Crystal; System; Theory; Remark; ΔE, separated reactants → adsorbed products [eV]
amorphous Al2O3 with 7.2 OH per nm²; reaction benzaldehyde → benzaldehyde* (bound by its C and its O), 1.11 nm² cell; rev-vdW-DF2//r2SCAN+rVV10; "not checked against measurements; one patch of a glass that a learned potential made; the product is barely a minimum; the slab has a lower form"; -0.11